We ran r2SCAN meta-GGA on rhombohedral Ga12Pd6Ba (space group R-3m, no. 166) and found that its mean Bader basin volume V_Bader of Ba is 26.2 Å^3, its mean Bader basin volume V_Bader of Pd is 19.3 Å^3 and its mean Bader basin volume V_Bader of Ga is 15.9 Å^3.
We ran r2SCAN meta-GGA on hexagonal Sc4GeC2S (space group P-6m2, no. 187) and found that its mean Bader basin volume V_Bader of Sc is 10.1 Å^3, its mean Bader basin volume V_Bader of Ge is 29.4 Å^3, its mean Bader basin volume V_Bader of C is 17.9 Å^3 and its mean Bader basin volume V_Bader of S is 22.9 Å^3.
We ran r2SCAN meta-GGA on SrPt2P2 (space group P4/nmm) and found that its mean Bader basin volume V_Bader of Sr is 16.6 Å^3, its mean Bader basin volume V_Bader of Pt is 20.6 Å^3 and its mean Bader basin volume V_Bader of P is 16.3 Å^3.
When monoclinic ordered CaGe0.5Si0.5 (space group P21/m, no. 11) is calculated with r2SCAN meta-GGA, the mean Bader basin volume V_Bader of Ca is 15.1 Å^3, the mean Bader basin volume V_Bader of Ge is 33.6 Å^3 and the mean Bader basin volume V_Bader of Si is 32.8 Å^3.
We ran r2SCAN meta-GGA on tetragonal ordered Zr0.2Ti0.8Co (space group P4/mmm, no. 123) and found that its mean Bader basin volume V_Bader of Zr is 14.2 Å^3, its mean Bader basin volume V_Bader of Ti is 10.0 Å^3 and its mean Bader basin volume V_Bader of Co is 17.1 Å^3.
When cubic UGdRa2O6 (space group Fm-3m, no. 225) is calculated with r2SCAN+U, the mean Bader basin volume V_Bader of Ra is 27.6 Å^3, the mean Bader basin volume V_Bader of Gd is 14.0 Å^3, the mean Bader basin volume V_Bader of U is 14.8 Å^3 and the mean Bader basin volume V_Bader of O is 15.1 Å^3.
When orthorhombic Ag7Y2 (space group Cmcm, no. 63) is calculated with r2SCAN meta-GGA, the mean Bader basin volume V_Bader of Y is 16.7 Å^3 and the mean Bader basin volume V_Bader of Ag is 20.9 Å^3.
We ran r2SCAN+rVV10 on monoclinic VKPS5 (space group C2/m, no. 12) and found that its mean Bader basin volume V_Bader of K is 21.7 Å^3, its mean Bader basin volume V_Bader of V is 9.2 Å^3, its mean Bader basin volume V_Bader of P is 10.0 Å^3 and its mean Bader basin volume V_Bader of S is 29.5 Å^3.
We ran r2SCAN meta-GGA on Ba2MgAg (space group Amm2) and found that its mean Bader basin volume V_Bader of Ba is 38.7 Å^3, its mean Bader basin volume V_Bader of Mg is 35.0 Å^3 and its mean Bader basin volume V_Bader of Ag is 50.8 Å^3.
When orthorhombic Li3BrCl2 (space group Fdd2, no. 43) is calculated with r2SCAN meta-GGA, the mean Bader basin volume V_Bader of Li is 3.7 Å^3, the mean Bader basin volume V_Bader of Br is 43.9 Å^3 and the mean Bader basin volume V_Bader of Cl is 38.1 Å^3.
We ran r2SCAN meta-GGA on tetragonal Pd6MgCa (space group P4/mmm, no. 123) and found that its mean Bader basin volume V_Bader of Ca is 11.3 Å^3, its mean Bader basin volume V_Bader of Mg is 5.4 Å^3 and its mean Bader basin volume V_Bader of Pd is 18.7 Å^3.
When Ni2P (space group Pnma) is calculated with r2SCAN meta-GGA, the mean Bader basin volume V_Bader of Ni is 9.9 Å^3 and the mean Bader basin volume V_Bader of P is 13.0 Å^3.